{"compound": "bare TiN(100)", "system": "MoOCl4 adsorbed on a full inhibitor layer of acetylacetone (enol) (bound by Hacac → C5H7O2* + ½ H2; 3.4 per nm²), less one molecule per cell,, 1.78 nm² cell", "method": "r2SCAN+rVV10", "remark": "not checked against measurements; its electronic state is in doubt", "non-dissociative adsorption energy (negative if bound) [eV]": -3.23}
{"compound": "amorphous SiO2 with 4.1×10¹⁴ OH/cm²", "system": "tricarbonyl(2,3-dimethylbutadiene)ruthenium adsorbed on a full inhibitor layer of acetic acid (bound by AcOH + OH* → C2H3O2* + H2O; 3.4 per nm²), A = 1.45 nm² per cell", "method": "ωB97M-V//r2SCAN+rVV10", "remark": "not checked against measurements; one patch of a glass that a learned potential made; the slab has a lower form", "non-dissociative adsorption energy (negative if bound) [eV]": -0.84}
{"compound": "bare Ru(0001)", "system": "tricarbonyl(trimethylenemethane)ruthenium adsorbed on a full inhibitor layer of bis(dimethylamino)dimethylsilane (bound by SiMe2(NMe2)2 → SiC6H17N2* + ½ H2; 1.9 per nm²), 1.57 nm² cell", "method": "optB88-vdW//r2SCAN+rVV10", "remark": "not checked against measurements", "non-dissociative adsorption energy (negative if bound) [eV]": -0.63}
{"compound": "bare Cu(111)", "system": "AlCl3 adsorbed, 0.88 nm² cell", "method": "rev-vdW-DF2//r2SCAN+rVV10", "remark": "this method missed its lab check on desorption", "non-dissociative adsorption energy (negative if bound) [eV]": -1.23}
{"compound": "amorphous Si3N4, surface groups: 4.3 NH2/nm² + 4.3 NH/nm²", "system": "tetrakis(ethylmethylamido)hafnium adsorbed on a full inhibitor layer of acetic acid (bound by AcOH + NH2* → C2H3O2* + NH3; 4.3 per nm²), less one molecule per cell,, A = 1.16 nm² per cell", "method": "rev-vdW-DF2//r2SCAN+rVV10", "remark": "not checked against measurements; crowded by its periodic images; one patch of a glass that a learned potential made; the slab has a lower form", "non-dissociative adsorption energy (negative if bound) [eV]": -1.03}
{"compound": "clean Mo(110)", "system": "MoOCl4 adsorbed on a full inhibitor layer of butanal (bound by butanal → C4H7O* + ½ H2; 5.9 per nm²), less one molecule per cell,, A = 1.54 nm² per cell", "method": "optB88-vdW//r2SCAN+rVV10", "remark": "not checked against measurements; it binds more strongly between the inhibitors; the adsorbed precursor is ionized, so this holds only at about one per cell", "non-dissociative adsorption energy (negative if bound) [eV]": -1.81}
{"compound": "amorphous Al2O3 with 7.2×10¹⁴ OH/cm²", "system": "dicarbonyl(methylcyclopentadienyl)(nitrosyl)molybdenum adsorbed on a full inhibitor layer of (dimethylamino)trimethylsilane (bound by SiMe3(NMe2) + H* → SiC3H9* + C2H7N; 2.7 per nm²), less one molecule per cell,, A = 1.11 nm² per cell", "method": "HSE06-D3(BJ)//r2SCAN+rVV10", "remark": "not checked against measurements; one patch of a glass that a learned potential made; the slab has a lower form", "non-dissociative adsorption energy (negative if bound) [eV]": -0.92}
{"compound": "clean W(110)", "system": "HfI4 adsorbed on a full inhibitor layer of acetylacetone (enol) (bound by Hacac → C5H7O2* + ½ H2; 2.7 per nm²), less one molecule per cell,, A = 1.48 nm² per cell", "method": "optB88-vdW//r2SCAN+rVV10", "remark": "not checked against measurements", "non-dissociative adsorption energy (negative if bound) [eV]": -3.03}
{"compound": "amorphous HfO2 with 6.7×10¹⁴ OH/cm²", "system": "MoO2Cl2 adsorbed, A = 1.19 nm² per cell", "method": "HSE06-D3(BJ)//r2SCAN+rVV10", "remark": "not checked against measurements; one patch of a glass that a learned potential made", "non-dissociative adsorption energy (negative if bound) [eV]": -1.88}